First-principles data

trigonal In₄NSb₃ (P3m1, #156) was studied in PET-OMat-S (machine-learned potential), where its volume per atom equals 31 Å3/atom.
monoclinic HfTiO₄ (Pc, #7) (under uniaxial strain of +1.5% in the [001] direction) was studied in rev-vdW-DF2, where its calculated smallest valence-to-conduction band gap at the same k-point equals 3.317 eV.